Gd₄ZrO₄Se₄ [#12] / r2SCAN / mean Bader basin volume (Gd): 15.9 Å³ / mean Bader basin volume (Zr): 11.9 Å³ / mean Bader basin volume (O): 12.5 Å³ / mean Bader basin volume (Se): 34.9 Å³
Pu2(CN2)3 [C2/m] / r2SCAN / mean Bader basin volume (Pu): 19.1 Å³ / mean Bader basin volume (C): 6.2 Å³ / mean Bader basin volume (N): 16.1 Å³
Sr₄PtAu₃ [#25] / r2SCAN / mean Bader basin volume (Sr): 20.6 Å³ / mean Bader basin volume (Pt): 36.7 Å³ / mean Bader basin volume (Au): 36.7 Å³
Cu5Ge2Se7 [C2] / r2SCAN / mean Bader basin volume (Cu): 14.8 Å³ / mean Bader basin volume (Ge): 16.8 Å³ / mean Bader basin volume (Se): 27.1 Å³
Cs₃Fe₂Br₉ [#194] / r2SCAN+U+rVV10 / mean Bader basin volume (Cs): 36.9 Å³ / mean Bader basin volume (Fe): 10.4 Å³ / mean Bader basin volume (Br): 36.1 Å³
InIr₄Se₈ [#216] / r2SCAN / mean Bader basin volume (In): 23.2 Å³ / mean Bader basin volume (Ir): 17.9 Å³ / mean Bader basin volume (Se): 25.7 Å³
MnIrP [Pnma] / r2SCAN / mean Bader basin volume (Mn): 10.4 Å³ / mean Bader basin volume (Ir): 17.3 Å³ / mean Bader basin volume (P): 13.6 Å³
Pd3Zn3Al2 [P-62m] / r2SCAN / mean Bader basin volume (Pd): 20.5 Å³ / mean Bader basin volume (Zn): 13.6 Å³ / mean Bader basin volume (Al): 7.0 Å³
Pt₂SeS₃ [#12] / r2SCAN+rVV10 / mean Bader basin volume (Pt): 16.2 Å³ / mean Bader basin volume (Se): 23.9 Å³ / mean Bader basin volume (S): 22.6 Å³
GdSeF [P4/nmm] / r2SCAN / mean Bader basin volume (Gd): 15.5 Å³ / mean Bader basin volume (Se): 27.6 Å³ / mean Bader basin volume (F): 11.9 Å³
CeAsS [#62] / r2SCAN / mean Bader basin volume (Ce): 19.5 Å³ / mean Bader basin volume (As): 23.9 Å³ / mean Bader basin volume (S): 25.7 Å³
Sr₂Zn₄InGe₃ [#115] / r2SCAN / mean Bader basin volume (Sr): 19.2 Å³ / mean Bader basin volume (Zn): 17.6 Å³ / mean Bader basin volume (In): 24.5 Å³ / mean Bader basin volume (Ge): 25.5 Å³